Computed values

| Formula | Space group | Functional | Remark | Result | expt. |
|---|---|---|---|---|---|
| PrCo2Ga | P2/m | DFT (r2SCAN) | - | total magnetic moment μ_tot excluding 4f electrons 0.97 μB per formula unit; μ₀M (excl. 4f moments) 0.16 T; Fermi-level spin polarization in percent (4f moments excluded) 1 | - |
| Nb4Mo3Cr | P4/mmm | DFT (r2SCAN) | metallic, and in good metals electrons carry most of the heat | bulk-to-shear modulus ratio 2.84; longitudinal elastic wave velocity (v_l) 5.68 km s⁻¹; shear-wave speed c_s 2.78 km s⁻¹; mean acoustic wave velocity 3.12 km s⁻¹; Θ_D 367 K; minimum lattice thermal conductivity 0.97 W m-1 K-1 | - |
| Zn11InGa | C2/m | DFT (r2SCAN) | - | unscreened plasma frequency 7.21 eV; square root of the mean-square Fermi velocity 10.6 ×10⁵ m/s; resistivity–mean free path product (ρλ) 10.7 ×10⁻¹⁶ Ω m²; plasma frequency along the direction where it is lowest 6.34 eV; maximum Drude plasma frequency 8.00 eV; ρλ along the most favorable axis 9.15 ×10⁻¹⁶ Ω m² | - |
| CsNaAgI3 | P21/m | r2SCAN+rVV10 | - | nearest-neighbour Ag–I distance 2.84 Å; nearest-neighbour Na–I distance 3.12 Å; nearest-neighbour Cs–I distance 3.73 Å | - |
| SrCaAl2Si2N6 | P1 | DFT (r2SCAN) | - | m_e* at 25° from the ab-plane normal 1.0 m_0; effective electron mass at 9° to the a direction 1.9 m_0; electron effective mass m_e* (23° off the b-axis) 5.2 m_0 | - |
| Ca2Pd3Ge | R-3m | DFT (r2SCAN) | - | ε_2 at 3 eV excluding the intraband (Drude) term 7.0; ε_2 at 5 eV excluding the intraband (Drude) term 6.0 | - |
| Tl3NpBr2F6 | P-3m1 | DFT (r2SCAN) | - | local magnetic moment on Np 1.78 μB | - |
| CeY2PuSe4 | P2/m | DFT (r2SCAN) | - | atomic volume 25.3 Å³ per atom | - |
| K3VO(CO3)(O2)2 | Cm | DFT (r2SCAN) | - | average K Bader charge 0.89 e; average V Bader charge 2.22 e; average C Bader charge 2.34 e; average O Bader charge -0.90 e | - |
| K2Tl2IrO6 | C2/m | DFT (r2SCAN) | - | number of electrons in occupied 3p states per K atom 5.9; normalized first moment of the occupied K 3p projected density of states about E_F -13.77 eV; number of electrons in occupied 6s states per Tl atom 1.0; normalized first moment of the occupied Tl 6s projected density of states about E_F -5.51 eV; number of electrons in occupied 6p states per Tl atom 0.7; normalized first moment of the occupied Tl 6p projected density of states about E_F -4.25 eV | - |
| (NO2)RuF6 | Cmmm | r2SCAN+rVV10 | - | E_form -1.47 eV per atom | - |
| TiTaFe2 | P4/mmm | DFT (r2SCAN) | - | average atomic basin volume of titanium from Bader analysis 10.0 Å3; average atomic basin volume of tantalum from Bader analysis 14.5 Å3; average atomic basin volume of iron from Bader analysis 15.3 Å3 | - |
| Pd5TlAs | P4/mmm | DFT (r2SCAN) | - | real part of the dielectric function at 633 nm -7.3; imaginary permittivity ε″ at 633 nm 27 | - |
| Ca3MnN3 | Cmcm | GW (G0W0 from r2SCAN) | - | calculated direct gap E_g^dir 1.43 eV; calculated band gap with SOC 1.11 eV; VBM quasiparticle weight Z 0.69; QP weight at the CBM 0.72 | - |
| La2Sc2Ge2O | I4/mmm | DFT (r2SCAN) | - | intensity reflection coefficient at 450 nm 40 %; intensity reflection coefficient at 550 nm 42 %; intensity reflection coefficient at 633 nm 45 %; intensity reflection coefficient at 650 nm 46 % | - |
| MnC10O2N8H8 | P-1 | r2SCAN+rVV10 | - | O NQCC (absolute value) 15.7 MHz; O NQR frequency ν_NQR (highest line) 4.42 MHz | - |
| C8H14INO2Si | P21 | r2SCAN+rVV10 | - | shear modulus 5.3 GPa; Young's modulus E 13.7 GPa; Poisson's ratio ν 0.28; ρ 1.88 g/cm3; bulk modulus 10.2 GPa; A^U 0.72 | - |
| ZrTiCu | I4mm | DFT (r2SCAN) | - | real part of the dielectric function at 633 nm 2.3; imaginary permittivity ε″ at 633 nm 29 | - |
| AgHf2TeO8 | Cmmm | r2SCAN shifted to the HSE06 gap | - | n (E ∥ a, λ = 589 nm) 4.40; n (E ∥ b, λ = 589 nm) 2.12; refractive index n_c at 589 nm 2.41 | - |
| Cu2SnS3 | Fdd2 | DFT (r2SCAN) | - | shear modulus 29.3 GPa; Young's modulus E 77.7 GPa; Poisson's ratio ν 0.33; ρ 4.74 g/cm3; bulk modulus 74.7 GPa; A^U 0.91 | Cu2SnS3 (cubic, F-43m): density 4.69 g/cm³ (X-ray density) |
| BaMgBe2F8 | C2/m | r2SCAN shifted to the HSE06 gap | - | lowest photon energy with direct absorption coefficient α_dir ≥ 1 μm⁻¹ 9.78 eV; calculated onset–gap separation (E_onset − E_gap) 0.54 eV; lowest photon energy with direct absorption coefficient α_dir ≥ 10 μm⁻¹ 10.37 eV; α_dir(589 nm) 0.00 per μm; ideal solar cell efficiency η (thickness L = 0.5 μm, direct absorption) 0.0 % | - |
| Mg4Ag5 | Immm | DFT (r2SCAN) | - | ε_2 at 3 eV excluding the intraband (Drude) term 6.2; ε_2 at 5 eV excluding the intraband (Drude) term 2.5 | - |
| Fe13Co3 | P4/mmm | DFT (r2SCAN) | - | d(log moment)/d(log volume) 0.47; bulk modulus 192 GPa | - |
| SrZn2Al4 | Cmmm | DFT (r2SCAN) | - | unscreened plasma frequency 6.15 eV; square root of the mean-square Fermi velocity 9.62 ×10⁵ m/s; resistivity–mean free path product (ρλ) 13.5 ×10⁻¹⁶ Ω m²; plasma frequency along the direction where it is lowest 4.05 eV; maximum Drude plasma frequency 7.14 eV; ρλ along the most favorable axis 9.85 ×10⁻¹⁶ Ω m² | - |
| Rh2IrGa3 | P4/mmm | DFT (r2SCAN) | - | atomic volume 13.7 Å³ per atom | - |
| HfGe(BO3)2 | R-3 | r2SCAN shifted to the HSE06 gap | - | lowest photon energy with direct absorption coefficient α_dir ≥ 1 μm⁻¹ 5.05 eV; calculated onset–gap separation (E_onset − E_gap) 0.09 eV; lowest photon energy with direct absorption coefficient α_dir ≥ 10 μm⁻¹ 5.12 eV; α_dir(589 nm) 0.00 per μm; ideal solar cell efficiency η (thickness L = 0.5 μm, direct absorption) 0.0 % | - |
| La2Pu2O7 | Fd-3m | r2SCAN+U | - | nearest-neighbour Pu–O distance 2.23 Å; nearest-neighbour La–O distance 2.41 Å | - |
| CaAuIn4 | Cmcm | DFT (r2SCAN) | - | atomic volume 24.5 Å³ per atom | - |
| V2TeSe3 | P-6m2 | r2SCAN+rVV10 | - | average atomic basin volume of vanadium from Bader analysis 10.3 Å3; average atomic basin volume of tellurium from Bader analysis 30.3 Å3; average atomic basin volume of selenium from Bader analysis 26.8 Å3 | - |
| Sn3O4 | P42/mbc | DFT (r2SCAN) | - | average atomic basin volume of tin from Bader analysis 19.8 Å3; average atomic basin volume of oxygen from Bader analysis 14.4 Å3 | - |
| TlBa3RhO6 | R-3c | DFT (r2SCAN) | - | electron effective mass m* 0.62 m_0 | - |
| ScZr2Ni | Cmcm | DFT (r2SCAN) | - | unscreened plasma frequency 2.82 eV; square root of the mean-square Fermi velocity 2.56 ×10⁵ m/s; resistivity–mean free path product (ρλ) 16.5 ×10⁻¹⁶ Ω m²; plasma frequency along the direction where it is lowest 2.52 eV; maximum Drude plasma frequency 3.14 eV; ρλ along the most favorable axis 13.2 ×10⁻¹⁶ Ω m² | - |